Calculated properties

| Formula | Space group | Case | Functional | Remark | Result |
|---|---|---|---|---|---|
| bromellite (BeO) | - | P-on-Be substitution (PBe) | DFT-HSE06 | - | r_min(P–O), charge state q = +3 1.54 Å; Δr(P) from the lattice site, q = +3 0.01 Å; r_min(P–O), charge state q = +1 1.65 Å; Δr(P) from the lattice site, q = +1 0.12 Å; r_min(P–O), charge state q = 0 1.71 Å; Δr(P) from the lattice site, q = 0 0.41 Å |
| isolated slab of 6 cation layers cut parallel to the (001) plane of β-Ga2O3 (space group C2/m) | - | indexed on a 12.2 × 3.0 × 5.8 Å cell, 2×1 cell, with 1 × (O replaced by 2 F) on each face per 37 Å² cell | r2SCAN+rVV10 | not checked against measurements; the k-mesh can miss a band edge | bulk-referenced electron affinity (average of the two surfaces) 5.64 eV |
| bare (001) surface of monoclinic HfO2 | - | surface Hf atom (bonded to 5 O, and to 2 O of the adsorbate; 0.9 Å below the adsorbate-free surface's top heavy atom; one of 2 alike) beside reacted O3 (split into O2 (on Hf) and O (on Hf and O)), θ = 0.95 nm⁻² | r2SCAN ΔSCF on r2SCAN+rVV10 geometries | its lab check passed, but had no case like this; the surface is metastable, as it has a lower form; its calibration, in a metal, may not carry over; other products may be lower; less sure for a transition metal in a compound | Hf 4f7/2 binding energy (referenced to the vacuum level of the adsorbate-free surface, calibrated to one measured line) 22.18 eV |
| amorphous 1:4:1 indium-gallium-zinc oxide | - | Ga atom (neighbours O at 1.81, 1.85, 1.87 and 1.90 Å; nearest metal Ga at 3.19 Å; 6.79 Å from the defect) at an O vacancy holding one H (charge 0; as H on metal; the missing O was bonded to 1 In, 2 Ga and 1 Zn; nearest metals Ga at 1.8 Å, Zn at 2.1 Å, In at 2.3 Å, Ga at 2.5 Å and Ga at 3.5 Å) | LAK on r2SCAN geometries | not checked against measurements; a learned potential made the glass; it may ionize in a larger cell; the isotropic part lacks core polarization; this form is never the stable one in HSE06 | ⁶⁹Ga isotropic hyperfine coupling constant 194 MHz; ⁶⁹Ga hyperfine tensor eigenvalue closest to zero 189 MHz; principal ⁶⁹Ga hyperfine coupling constant of intermediate magnitude 190 MHz; ⁶⁹Ga hyperfine principal value (largest in magnitude) 202 MHz |
| quartz (SiO2) | P3221, trigonal | Se-on-O substitution (SeO), charge 0, atom: O with 2 Si at 1.61 to 1.63 Å, 3.3 Å from the defect | HSE06 ΔSCF on r2SCAN geometries | such values missed their lab check | O 1s core-level shift relative to the perfect crystal 0.02 eV |
| the gas-phase ion-pair formation e⁻ + SnMe2(vinyl) → SnMe2⁺ + C2H3⁻ + e⁻ | - | - | B2GP-PLYP-D3(BJ)//ωB97X-D3(BJ) | not checked against measurements | 0 K thermochemical limit for the reaction 9.06 eV |
| Si-N cleavage reaction in silicon nitride wet etching by aqueous OH⁻ (model cluster Si(NH2)(OH)2-NH2) | - | microsolvated by 3 extra waters, 1 mol/L etchant, associative route | PBE0-D3(BJ)/SMD//B3LYP-D4 | this method missed its lab check; the change with temperature is unreliable; ωB97M-V's Si-N barriers are far below those from measured etch rates | per-bond log10 TST rate (rate in s⁻¹) for 1 M etchant at T = 80 °C 3.7 |
| free-standing (100) slab of monoclinic (P21/c) ZrO2 with 6 cation layers | - | under -3% biaxial strain, clean surfaces | LDA on r2SCAN+rVV10 geometries | not checked against measurements | specific surface energy (mean of both faces, relative to the equally strained crystal) 1.93 J m⁻²; total energy referenced to the zero-strain bulk monoclinic phase (space group P21/c) 552.0 meV per cation; energy of the equally strained parent crystal relative to the unstrained bulk monoclinic (P21/c) phase 30.0 meV per cation; absolute vacuum-level difference between the two surfaces 0.00 eV |